Simulation summary

NaBiZnCl6 (P-31c) / r2SCAN+rVV10 / average net Bader charge per Na atom 0.89 e / average net Bader charge per Bi atom 1.77 e / average net Bader charge per Zn atom 1.24 e / average net Bader charge per Cl atom -0.65 e
Sc2AgSi3 (Fmmm) / r2SCAN / average net Bader charge per Sc atom 1.55 e / average net Bader charge per Ag atom -1.11 e / average net Bader charge per Si atom -0.66 e
CePa9O20 (P-1) / r2SCAN / average net Bader charge per Ce atom 2.13 e / average net Bader charge per Pa atom 2.73 e / average net Bader charge per O atom -1.33 e
YCoAl (Pnma) / r2SCAN / average net Bader charge per Y atom 1.51 e / average net Bader charge per Co atom -2.14 e / average net Bader charge per Al atom 0.64 e
SrYAuSi3 (Fmmm) / r2SCAN / average net Bader charge per Sr atom 1.37 e / average net Bader charge per Y atom 1.69 e / average net Bader charge per Au atom -1.47 e / average net Bader charge per Si atom -0.53 e
SrLa4Al4TiO15 (Pmma) / r2SCAN / average net Bader charge per Sr atom 1.62 e / average net Bader charge per La atom 2.16 e / average net Bader charge per Al atom 2.59 e / average net Bader charge per Ti atom 2.33 e / average net Bader charge per O atom -1.53 e
Sc7Ni2S2 (Imm2) / r2SCAN / average net Bader charge per Sc atom 1.28 e / average net Bader charge per Ni atom -2.79 e / average net Bader charge per S atom -1.70 e
Hf2TiNiPd3As4 (Pm) / r2SCAN / average net Bader charge per Hf atom 1.75 e / average net Bader charge per Ti atom 1.44 e / average net Bader charge per Ni atom -0.16 e / average net Bader charge per Pd atom -0.48 e / average net Bader charge per As atom -0.83 e
CaSnSe2F (P4/nmm) / r2SCAN+rVV10 / average net Bader charge per Ca atom 1.61 e / average net Bader charge per Sn atom 1.09 e / average net Bader charge per Se atom -0.92 e / average net Bader charge per F atom -0.85 e
LuIn2Sn (P4/mmm) / r2SCAN / average net Bader charge per Lu atom 1.46 e / average net Bader charge per In atom -0.36 e / average net Bader charge per Sn atom -0.74 e
Y6Pd5Pt (Cmmm) / r2SCAN / average net Bader charge per Y atom 1.67 e / average net Bader charge per Pd atom -1.60 e / average net Bader charge per Pt atom -2.03 e
Sc6BiP2Se3 (C2/m) / r2SCAN / average net Bader charge per Sc atom 1.63 e / average net Bader charge per Bi atom -1.47 e / average net Bader charge per P atom -1.98 e / average net Bader charge per Se atom -1.45 e